Calculated properties

At the DD-r2SCAN level, a tin–carbon defect pair (Sn_{Hf}–C_{O}) in monoclinic HfO2 (lowest-energy configuration for each charge state) (remark: not checked against measurements) shows a minimum principal component of the elastic dipole tensor, charge state +4, Fermi level at the valence band maximum (positive for expansion) of 2.8 eV, an intermediate principal value of the force dipole tensor (elastic dipole, positive for dilation of the crystal) in the +4 charge state, EF at the valence band top of 23.8 eV and a P1 in the +4 charge state for EF = Ev (elastic dipole principal values ordered P1 ≥ P2 ≥ P3, positive for dilatation of the crystal) of 27.9 eV.